First-principles data

According to GGA-PBEsol, the band of the O-H stretch of hydrogen-bonded OH bonded to Al and Si (one mode per cell) at the reacting site after the step O-SiMe3* + AlMe3 → O-AlMe2* + SiMe4 (earlier: SiMe3(NMe2) binds at O-H and loses NMe2 as HNMe2) on SiO2(101) (α-cristobalite, 4.9 single silanols/nm²) (supercell cross-section 1.6 nm²) (remark: the product may have lower forms) has a mean length of the bonds involved in the stretch of 0.999 Å.